Calculated properties

- MnAs2O6 (P-31m): r²SCAN gain of a spin spiral over the lowest collinear order 0.2 meV per magnetic atom